DFT results

Q: What does r2SCAN meta-GGA give for In3Cr2NiO6 (space group C2/m, no. 12) (remark: not the ground state)?
A: The average distance d_avg from Cr to the 6 nearest atoms is 1.980 Å and the average distance d_avg from Ni to the 6 nearest atoms is 2.036 Å.